Crystal; Space group; Case; Functional; Remark; Result
non-crystalline InGaZnO4 formed by cooling at 270 kelvin per picosecond; -; O atom (neighbours Zn at 1.89 Å (which has 4 O), Zn at 1.90 Å (4 O), Zn at 1.99 Å (4 O), Zn at 2.10 Å (5 O)), melt-quench model no. 6, without defects; LAK ΔSCF on r2SCAN geometries; "not checked against measurements; a learned potential made the glass"; ΔEB(O 1s) with respect to the pristine-film O average -0.20 eV
bare Ru(0001) substrate; -; ordered monolayer of the thiol C2H6S (R-SH → RS* + ½ H2, R = ethyl), 3.97 × 10¹⁴ molecules/cm², 1 per cell; rev-vdW-DF2; -; "average number of bonds anchoring the adsorbate to the surface 3 per molecule; average S(molecule)–Ru(surface) bond distance 2.32 Å"
AlH(CH3)Cl on the mixed aluminum/iridium-terminated IrAl (110) surface; -; -; rev-vdW-DF2; a bond is so stretched that an adsorbate may be little more than its pieces; "shortest Al–Ir bond length between adsorbate and surface 2.49 Å; shortest Al(adsorbate)–Al(surface) bond length 2.87 Å; shortest Cl–Al bond length between adsorbate and surface 2.50 Å; shortest H–Ir bond length between adsorbate and surface 1.64 Å; d(Al–C) in the adsorbate 1.96 Å; d(C–H) in the adsorbate 1.10 Å"
phosphorus–rhenium neutral-atom pair in isolation; -; lowest-lying state found, classical elastic scattering, repulsive part of the interaction, vs. relative kinetic energy; scalar-relativistic r2SCAN; not checked against measurements; "momentum-transport cross section for collisions at 100 eV 3.97 Å²; momentum-transport cross section for collisions at 300 eV 2.47 Å²; momentum-transport cross section for collisions at 1000 eV 1.30 Å²; momentum-transport cross section for collisions at 3000 eV 0.667 Å²"
gas-phase reaction Pt(vtms)(CO)3 → Pt(vtms)(CO)2 + CO; -; vtms: vinyltrimethylsilane; PBE0-D3(BJ); not checked against measurements; "bond dissociation enthalpy at 298 K 20.6 kJ mol⁻¹; ΔS(298 K, 1 bar) for the reaction 143 J/(mol K)"
2D heterojunction of monolayer HfS2 and polar α-In2Se3-structured monolayer Ga2S3; -; (1×1)/(1×1) heterostructure, polar layer lattice-matched by strain and polarized away from the HfS2 on its six-coordinate side; HSE06-D3(BJ) on r2SCAN+rVV10 geometries; not checked against measurements; vacuum-to-vacuum electrostatic potential step (top minus bottom) -1.608 V
zincite (ZnO); -; N–H complex (N_O–H_i), charge 0, Cs symmetry, local vibrational mode: the highest of 3, mainly a stretch of N-H; PBEsol at r2SCAN's lattice; -; harmonic wavenumber ν̃ 3149 cm^-1
HfF4(100) slab with one more HfF4 unit; -; ligand transfer F* + Hhfac → hfac* + HF, which hands hfac to the added Hf atom (originally bonded to 6 F), surface area of 1.52 nm² per cell; r2SCAN+rVV10; "this method missed its lab check on barriers; a lower path may exist"; "intrinsic activation energy (relative to the adsorbed reactant) 0.86 eV; transition-state energy relative to the separated reactants -0.46 eV; reverse reaction barrier with the products still adsorbed 0.39 eV"
sodium–cobalt neutral-atom pair in isolation; -; lowest electronic state found, unrestricted calculation; scalar-relativistic r2SCAN; -; "net number of unpaired spins at a separation of 0.15 Å 0.00; net number of unpaired spins at a separation of 0.2 Å 0.00; net number of unpaired spins at a separation of 0.25 Å 0.00; net number of unpaired spins at a separation of 0.35 Å 0.00; net number of unpaired spins at a separation of 0.4 Å 0.00; net number of unpaired spins at a separation of 0.45 Å 0.00"
gas-phase fragmentation pathway [NbS]⁻ → [S]⁻ + Nb; -; -; ωB97M-V//ωB97X-D3(BJ); "not checked against measurements; unsure, as CCSD(T) disagrees; a ground state's spin is unsure; spin-contaminated"; D(0 K) 4.33 eV
β-Si3N4; P63/m; P on N's site, on the N site with 3 Si neighbours at a mean 1.74 Å, net spin 1 μB at charge -1 and 0 μB at charge -2, in a metastable form at charge -1; HSE06; "one charge is never the lowest (negative U); such values missed their lab check"; "Franck–Condon energy EFC in final charge state -1, from the ground-state geometry of initial charge state -2 0.93 eV; mean number of phonons emitted (Huang–Rhys factor) on relaxing in charge state -1 from the charge -2 geometry 22; effective vibrational energy ħΩ of the charge -1 state along the -1/-2 configuration coordinate 36 meV; Franck–Condon energy EFC in final charge state -2, from the ground-state geometry of initial charge state -1 1.07 eV; mean number of phonons emitted (Huang–Rhys factor) on relaxing in charge state -2 from the charge -1 geometry 23; effective vibrational energy ħΩ of the charge -2 state along the -1/-2 configuration coordinate 41 meV"
an isolated pair of neutral Tc and Pb atoms; -; lowest electronic state found, spin-unrestricted; scalar-relativistic r2SCAN; -; "net number of unpaired spins at a separation of 1.5 Å 1; net number of unpaired spins at a separation of 1.6 Å 3; net number of unpaired spins at a separation of 1.8 Å 3"
Ti2CS; P63/mmc, No. 194; r2SCAN-optimized geometry; PBEsol + Boltzmann transport with a constant mean free path; not checked against measurements; "orbital magnetoresistance with the field perpendicular to the current (three-axis average, field × mean free path = 100 T nm) 4.6 %; orbital magnetoresistance with the field perpendicular to the current (three-axis average, field × mean free path = 1000 T nm) 120 %; longitudinal orbital MR (three-axis average, field × mean free path = 100 T nm) 2.5 %; longitudinal orbital MR (three-axis average, field × mean free path = 1000 T nm) 35 %"
loss of neutral SH from gas-phase P(SH)⁺ to give P⁺; -; -; ωB97M-V//ωB97X-D3(BJ); not checked against measurements; D(0 K) 4.88 eV
the gas-phase reaction Ti(MeCp)(OEt)3 → Ti(MeCp)(OEt)2 + OEt; -; -; r2SCAN-D4//PBE0-D3(BJ); not checked against measurements; bond dissociation enthalpy at 298 K 362.4 kJ mol⁻¹
α-Al2O3; -; Sn substitutional on Al (Sn_Al), charge 0, spin 1/2, about C3 symmetry, nucleus: O with 3 Al at 1.85 to 1.97 Å and 1 Sn at 2.21 Å, 2.21 Å from the atom with the most spin, mean of 3 alike; r2SCAN on HSE06 geometries; "this charge is never the stable one; in a test radical the isotropic part was over 25% off the all-electron value"; "isotropic ¹⁷O hyperfine constant A_iso -32.3 MHz; anisotropic ¹⁷O hyperfine coupling constant b (A∥ = a + 2b) -5.37 MHz"